DFT results

When 2H-WS₂ (space group P6₃/mmc, #194) (+0.75% uniaxial deformation along [11-20]) is calculated with GFN1-xTB (tight binding), the total energy per atom referenced to zero strain is 0.573 meV atom⁻¹ and the uniaxial stress (tension positive) is 1.415 GPa.
When rhombohedral ordered Sn₀.₅Ge₀.₅S₀.₅Te₀.₅ (space group R3m, #160) (biaxially strained by +0.8% in the (0001) plane) is calculated with MACE-MPA-0 (machine-learned potential), the total energy per atom referenced to zero strain is 0.626 meV atom⁻¹ and the mean in-plane stress (negative in compression) is 0.456 GPa.
We ran DFT (LDA) on rock-salt BaO (space group Fm-3m, #225) (+1.5% [001]/[110] shear strain) and found that its total energy per atom referenced to zero strain is 0.507 meV atom⁻¹ and its shear stress is 0.531 GPa.
We ran BEEF-vdW on orthorhombic Cs₄Cu₃Ag (space group Pmm2, #25) (biaxially strained by +2% in the (001) plane) (remark: doubtful) and found that its total energy per atom referenced to zero strain is 1.776 meV atom⁻¹.
When tetragonal Al₃P₂Sb (space group I-4m2, #119) (+2% uniaxial deformation along [001]) is calculated with DFT (PBEsol), the total energy per atom referenced to zero strain is 1.960 meV atom⁻¹ and the uniaxial stress (tension positive) is 1.419 GPa.
When tetragonal ordered Mg₀.₅Zn₀.₅Te (space group P-4m2, #115) (biaxially strained by -1.5% in the (001) plane) is calculated with DFT (PBEsol), the total energy per atom referenced to zero strain is 2.183 meV atom⁻¹ and the mean in-plane stress (negative in compression) is -0.777 GPa.
When γ-Si3N4 (space group Fd-3m) (+0.8% uniaxial strain along [001]) is calculated with GFN1-xTB (tight binding), the total energy per atom referenced to zero strain is 0.716 meV atom⁻¹ and the uniaxial stress (tension positive) is 3.173 GPa.
We ran r2SCAN+SOC on trigonal Rb₂TeO₃ (space group P321, #150) (biaxially strained by -0.75% in the (0001) plane) and found that its total energy per atom referenced to zero strain is 0.467 meV atom⁻¹ and its mean in-plane stress (negative in compression) is -0.442 GPa.
When GaAl4AsSb4 (space group R3m) (-3% biaxial strain in the (0001) plane) is calculated with DFT (r2SCAN), the total energy per atom referenced to zero strain is 20.87 meV atom⁻¹ and the mean in-plane stress (negative in compression) is -4.137 GPa.
When tetragonal ordered Sn₀.₁₂₅Ge₀.₁₂₅Si₀.₇₅ (space group P-42m, #111) (biaxially strained by -1.2% in the (001) plane) is calculated with PET-OMAD-S (machine-learned potential), the total energy per atom referenced to zero strain is 2.397 meV atom⁻¹ and the mean in-plane stress (negative in compression) is -1.487 GPa.
We ran r2SCAN+D3(BJ) on CuAlCOCl4 (space group P-1) (+1% uniaxial strain along [100], other dimensions held) and found that its total energy per atom referenced to zero strain is 0.097 meV atom⁻¹ and its uniaxial stress (tension positive) is 0.168 GPa.
When MgInGaO4 (space group R3m) (-3% biaxial strain in the (0001) plane) is calculated with DFT (PBEsol), the total energy per atom referenced to zero strain is 20.33 meV atom⁻¹ and the mean in-plane stress (negative in compression) is -9.343 GPa.
When rhombohedral SrZrN₂ (space group R-3m, #166) (biaxially strained by +1.2% in the (0001) plane) is calculated with vdW-DF2, the total energy per atom referenced to zero strain is 4.560 meV atom⁻¹ and the mean in-plane stress (negative in compression) is 3.791 GPa.
When ZrSHCl (space group R3m) (+2.4% uniaxial strain along [1-100], other dimensions held) is calculated with PET-OMat-S+D3(BJ) (machine-learned potential), the total energy per atom referenced to zero strain is 4.946 meV atom⁻¹ and the uniaxial stress (tension positive) is 3.862 GPa.
We ran vdW-DF-C09 on trigonal BaTiP₂S₈ (space group P-3, #147) ((0001)-plane biaxial strain: +4.5%, cell clamped out of plane) and found that its total energy per atom referenced to zero strain is 28.26 meV atom⁻¹ and its mean in-plane stress (negative in compression) is 4.239 GPa.
We ran DFT (r2SCAN) on Sr2Ca4TeSe5 (space group C2) (+3.38% shear strain between [100] and [010]) and found that its total energy per atom referenced to zero strain is 3.159 meV atom⁻¹ and its shear stress is 1.040 GPa.
When tetragonal ordered Cd₀.₂₅Hg₀.₅Zn₀.₂₅Te (space group P-4m2, #115) (biaxially strained by -2% in the (110) plane) is calculated with DFT (r2SCAN), the total energy per atom referenced to zero strain is 3.923 meV atom⁻¹ and the mean in-plane stress (negative in compression) is -0.953 GPa.
We ran DFT (LDA) on trigonal LaH₂I (space group P-3m1, #164) (+1.8% [11-20]/[0001] shear strain) and found that its total energy per atom referenced to zero strain is 0.167 meV atom⁻¹ and its shear stress is 0.152 GPa.
When monoclinic Y₄Te₃S₄ (space group C2/m, #12) (+2.4% [100]/[010] shear strain) is calculated with DFT (r2SCAN), the total energy per atom referenced to zero strain is 1.202 meV atom⁻¹ and the shear stress is 0.574 GPa.
We ran DFT (PBEsol) on BaSrPb4Te6 (space group C2/m) (-3.6% uniaxial strain along [010], other dimensions held) and found that its total energy per atom referenced to zero strain is 10.56 meV atom⁻¹ and its uniaxial stress (tension positive) is -2.745 GPa.
We ran r2SCAN+D3(BJ) on A-type Y₂O₃ (+1.8% [0001]/[11-20] shear strain) and found that its total energy per atom referenced to zero strain is 1.247 meV atom⁻¹ and its shear stress is 1.656 GPa.
We ran SevenNet-0 (machine-learned potential) on alpha′-Ga₂S₃ (space group Cc, #9) ((001)-plane biaxial strain: +2.4%, cell clamped out of plane) and found that its total energy per atom referenced to zero strain is 4.066 meV atom⁻¹ and its mean in-plane stress (negative in compression) is 1.126 GPa.
We ran MACE-MPA-0 (machine-learned potential) on orthorhombic ZrCoZn (space group Cmcm, #63) (+1.6% uniaxial deformation along [001]) and found that its total energy per atom referenced to zero strain is 1.769 meV atom⁻¹ and its uniaxial stress (tension positive) is 2.240 GPa.
We ran SevenNet-l3i5 (machine-learned potential) on cubic VIr₃ (space group Pm-3m, #221) (+3% uniaxial deformation along [001]) and found that its total energy per atom referenced to zero strain is 11.02 meV atom⁻¹ and its uniaxial stress (tension positive) is 8.467 GPa.
We ran PET-OMat-S (machine-learned potential) on orthorhombic CaZn₄Se₄Te (space group Imm2, #44) (+3% [100]/[010] shear strain) and found that its total energy per atom referenced to zero strain is 0.888 meV atom⁻¹ and its shear stress is 0.334 GPa.
When orthorhombic TiAgB (space group Cmcm, #63) (biaxially strained by -2.4% in the (100) plane) is calculated with DFT (r2SCAN) (remark: doubtful), the total energy per atom referenced to zero strain is 12.47 meV atom⁻¹.
We ran DFT (PBEsol) on cubic RbTcF₆ (space group Fm-3m, #225) (biaxially strained by +2% in the (110) plane) and found that its total energy per atom referenced to zero strain is 1.082 meV atom⁻¹ and its mean in-plane stress (negative in compression) is 0.307 GPa.
When tetragonal AgCu₂I₄ (space group P-42m, #111) (biaxially strained by +2.4% in the (001) plane) is calculated with PET-MAD-S 1.6 (machine-learned potential), the total energy per atom referenced to zero strain is 3.087 meV atom⁻¹ and the mean in-plane stress (negative in compression) is 0.626 GPa.
We ran DFT (r2SCAN) on hexagonal ordered Cs₀.₅Rb₀.₅LaO₂ (space group P-6m2, #187) ((0001)-plane biaxial strain: +3%, cell clamped out of plane) and found that its total energy per atom referenced to zero strain is 22.97 meV atom⁻¹ and its mean in-plane stress (negative in compression) is 5.642 GPa.
When trigonal Sr₃Ga₃Ge₂SbO₁₄ (space group P321, #150) ((0001)-plane biaxial strain: +3%, cell clamped out of plane) is calculated with DFT (r2SCAN), the total energy per atom referenced to zero strain is 16.30 meV atom⁻¹ and the mean in-plane stress (negative in compression) is 6.026 GPa.
We ran AM05 on Pb5SnS5Se (space group P3m1) (+1.2% biaxial strain in the (0001) plane) and found that its total energy per atom referenced to zero strain is 1.817 meV atom⁻¹ and its mean in-plane stress (negative in compression) is 0.950 GPa.
When Ge2As2Te5 (space group P-3m1) (-2.4% biaxial strain in the (10-10) plane, other dimensions held) is calculated with r2SCAN+rVV10, the total energy per atom referenced to zero strain is 10.69 meV atom⁻¹ and the mean in-plane stress (negative in compression) is -2.830 GPa.